DFT results

Compound & Symmetry & System & Method & Result \\
\hline
monoclinic Rb$_{2}$SiTe$_{3}$ & C2/m & - & r²SCAN+rVV10 & D$_{calc}$ 4.01 g/cm^3; energy relative to competing phases 10 meV atom⁻¹; cohesive energy (E$_{coh}$) 3.12 eV per atom \\
Na7Mg8CdOF23 & P1 & - & r²SCAN+rVV10 & D$_{calc}$ 3.47 g/cm^3; energy relative to competing phases 30 meV atom⁻¹; cohesive energy (E$_{coh}$) 4.61 eV per atom \\
rhombohedral Ti$_{3}$W$_{2}$B$_{4}$C$_{4}$ & R$\bar{3}$m & (0001)-oriented surface & DFT-PBEsol & WF 6.3 eV \\
tetragonal Li$_{2}$ThGe$_{2}$ & I4/mmm & - & DFT-r2SCAN & D$_{calc}$ 6.71 g/cm^3; energy relative to competing phases -3 meV atom⁻¹; cohesive energy (E$_{coh}$) 3.97 eV per atom; density of states at the Fermi level 0.42 per eV per atom \\
Li4Pt21Cu14 & C2/m & (001) surface & DFT-r2SCAN & specific surface energy 0.9 J/m² \\
La12W4O25Cl10 & P1 & - & r²SCAN+rVV10 & magnetic moment per atom 0.0 Bohr magnetons per atom \\
MoTeO6 & P2/c & - & r²SCAN+U & magnetic moment per atom 0.0 Bohr magnetons per atom \\
orthorhombic Tm$_{3}$AlO$_{6}$ & Cmc2$_{1}$ & - & a fit to the RPA's screening (on r²SCAN's bands) & inverse screening length μ 1.42 Å⁻¹ \\